Calculated properties

Compound  Space group  Theory  Remark  Energy of formation [eV per atom]  measured
TaNiSi  #216  LDA  -  -0.40  -
Ga8PAs6Sb  #25  PBE+D3(BJ)  doubtful: it includes the strain energy of another functional's geometry  -0.27  -
PbCdSSe  R3m  r²SCAN  doubtful: it includes the strain energy of another functional's geometry  -0.66  -
SnS  #216  PET-MAD-S 1.6 (machine-learned potential)  -  -0.12  SnS (Pnma): formation enthalpy -100 kJ/mol, or -0.5182 eV/atom (298 K)